Calculated properties

With r²SCAN+rVV10, we obtain for a free-standing (110) film of 8 cation layers cut from zinc blende (F-43m) GaN (indices defined for lattice constants 4.5, 4.5, 4.5 Å, nothing adsorbed) (remark: not checked against measurements) a surface stress component parallel to the 3.18 Å lattice vector (positive = tensile) of -1.00 N/m, a surface stress in the in-plane direction orthogonal to the 3.18 Å edge of the surface cell (positive values tensile) of -0.10 N/m and an absolute shear surface stress along the 3.18 Å lattice vector of 0.00 N/m.